Calculations on lithium solute at the Σ9 (114)[11̄0] coincidence-site-lattice symmetric tilt boundary in bcc molybdenum (solute on the Mo site 1.9 Å away from the interface plane, boundary area of 0.84 nm² per solute atom) with r2SCAN (remark: this method missed its lab check) yield a segregation energy relative to a substitutional site in bulk Mo (negative = favorable segregation) of -0.22 eV.